Simulation summary

* m-hafnium oxide, complex of a N-on-O substitution and a Ca-on-Hf substitution (N_O–Ca_Hf), charge +2, at a 3-fold site of O, C1 symmetry, local vibrational mode: the highest of 2: r2SCAN share of the mode's kinetic energy (on the defect's N) 0.59, share of the mode's kinetic energy (on an O 1.35 Å from the defect's N) 0.28, share of the mode's kinetic energy (on an O 1.38 Å from the defect's N) 0.13
* 4H-silicon carbide, complex of the H interstitial and a native C interstitial (H_i–C_i), 4H polytype, charge 0, Cs symmetry, local vibrational mode: the 3rd highest of 7, shared by the defect's C and H: r2SCAN share of the mode's kinetic energy (on the defect's C) 0.42, share of the mode's kinetic energy (on a C 1.40 Å from the defect's C) 0.40, share of the mode's kinetic energy (on the defect's H) 0.17, angle of the motion from the c axis (for the defect's C) 64 degrees
* c-silicon, N interstitial (N_i), charge +1, C2v symmetry, local vibrational mode: the 2nd highest of 2: r2SCAN share of the mode's kinetic energy (on the defect's N) 0.80, share of the mode's kinetic energy (on a Si 1.78 Å from the defect's N, the higher in share of 2 such) 0.10, share of the mode's kinetic energy (on a Si 1.78 Å from the defect's N, the lower in share of 2 such) 0.10, angle of the motion from a ⟨110⟩ direction (for the defect's N) 0 degrees
* α-quartz silica, complex of a C-on-O substitution and a B-on-Si substitution (C_O–B_Si), charge +1, C1 symmetry, local vibrational mode: the highest of 4, mainly a stretch of O-C: r2SCAN share of the mode's kinetic energy (on the defect's C) 0.52, share of the mode's kinetic energy (on an O 1.28 Å from the defect's C) 0.38, share of the mode's kinetic energy (on the defect's B) 0.06, share of the mode's kinetic energy (on an O 1.33 Å from the defect's B) 0.03, angle of the motion from the c axis (for the defect's C) 49 degrees
* alpha-gallium nitride, complex of the Li interstitial and a Li-on-Ga substitution (Li_i–Li_Ga), charge -1, Cs symmetry, local vibrational mode: the 7th highest of 9 found about its light atoms, mostly of atoms other than the defect's Li and Li, in a phonon gap: r2SCAN (remark: further local modes may be missing) share of the mode's kinetic energy (on an N 1.90 Å from the defect's Li) 0.44, share of the mode's kinetic energy (on an N 2.06 Å from the defect's Li) 0.08, share of the mode's kinetic energy (on an N 2.07 Å from the defect's Li) 0.08, share of the mode's kinetic energy (on the defect's Li with the longer distance to its nearest N) 0.07, share of the mode's kinetic energy (on a Ga 2.54 Å from the defect's Li) 0.06, share of the mode's kinetic energy (on a Ga 2.55 Å from the defect's Li) 0.06
* alpha-Al2O3 (R-3c), C on Al's site next to interstitial H, charge +2, C1 symmetry, local vibrational mode: the 6th highest of 6, mostly of atoms other than the defect's H and C: r2SCAN (remark: may depend on the cell's size and k-points) share of the mode's kinetic energy (on an O 1.29 Å from the defect's C, the highest in share of 3 such) 0.33, share of the mode's kinetic energy (on an O 1.29 Å from the defect's C, the 2nd highest in share of 3 such) 0.33, share of the mode's kinetic energy (on an O 1.29 Å from the defect's C, the 3rd highest in share of 3 such) 0.33
* β-Si3N4 (P63/m), C on Si's site next to Mg on Si's site, charge -2, C1 symmetry, local vibrational mode: the 2nd highest of 3 found about its light atoms: r2SCAN (remark: further local modes may be missing) share of the mode's kinetic energy (on the defect's C) 0.24, share of the mode's kinetic energy (on a nearby N, the highest in share of 3 such) 0.16, share of the mode's kinetic energy (on a nearby N, the 2nd highest in share of 3 such) 0.13, share of the mode's kinetic energy (on an N 1.41 Å from the defect's C) 0.07, share of the mode's kinetic energy (on a nearby N, the 3rd highest in share of 3 such) 0.06, share of the mode's kinetic energy (on an N 1.42 Å from the defect's C) 0.04